Calculated properties

[DFT (r2SCAN)] Sc6NiSb2 (P-62m): CIELAB lightness = 70, CIELAB red-green coordinate a* = -1, CIELAB b* (+ yellow, − blue) = -1, chroma (C*ab) = 1
[DFT (r2SCAN)] NbMoMn4 (F-43m): per-atom electron population of the occupied Nb(4d) states = 4.4, DOS-weighted average of E − EF over occupied Nb 4d states = -2.04 eV, per-atom electron population of the occupied Mo(4d) states = 5.5, DOS-weighted average of E − EF over occupied Mo 4d states = -1.90 eV, per-atom electron population of the occupied Mn(3d) states = 5.7, DOS-weighted average of E − EF over occupied Mn 3d states = -2.92 eV
[DFT (r2SCAN)] Al1 Au6 La1 (P4/mmm, no. 123): D(EF) = 0.34 per eV per atom
[DFT (r2SCAN)] eta-AuSn4 (Ccce, no. 68): partial DOS of Au 5d states at EF per eV and Au atom = 0.10, partial DOS of Sn 5s states at EF per eV and Sn atom = 0.099, partial DOS of Sn 5p states at EF per eV and Sn atom = 0.38
[hybrid DFT (HSE06)] Pa2 Se7 Y2 (Imm2, no. 44): calculated Eg = 0.5 eV
[DFT (r2SCAN)] Al1 La1 Pd1 Pt1 (P-6m2, no. 187): C_abs/V of a small sphere in water (400–700 nm) = 21 μm²/μm³, C_abs/V of a small sphere in water (700–1350 nm) = 6.2 μm²/μm³
[DFT (r2SCAN)] Ge2 Pd2 Yb1 (I4/mmm, no. 139): magnitude of e²qQ/h at the Ge site = 20.2 MHz, maximum germanium nuclear quadrupole resonance (NQR) frequency = 3.36 MHz
[DFT (r2SCAN)] Al3 Pt1 Rh2 Zr3 (P-62m, no. 189): DOS at EF with SOC = 0.48 per eV per atom, cohesive energy Ec including the spin-orbit interaction = 5.78 eV/atom
[DFT (r2SCAN)] Au1 Ba1 Pd1 Zn1 (R3m, no. 160): real dielectric function ε1(633 nm) = -6.8, imaginary permittivity ε″ at 633 nm = 8.8
[r2SCAN+U] hexagonal TlNiF3 (P63/mmc, no. 194): me* (∥ ab) = 1.5 m₀, electron effective mass along [001] = 1.8 m₀
[r2SCAN+U] La2CuFeO6 (R-3): magnitude of e²qQ/h at the O site = 4.71 MHz, maximum oxygen nuclear quadrupole resonance (NQR) frequency = 1.41 MHz
[DFT (r2SCAN)] C1 N3 Ti4 (P2/c, no. 13): per-atom electron population of the occupied Ti(3d) states = 2.5, DOS-weighted average of E − EF over occupied Ti 3d states = -4.04 eV, per-atom electron population of the occupied C(2p) states = 3.4, DOS-weighted average of E − EF over occupied C 2p states = -4.05 eV, per-atom electron population of the occupied N(2p) states = 4.2, DOS-weighted average of E − EF over occupied N 2p states = -5.27 eV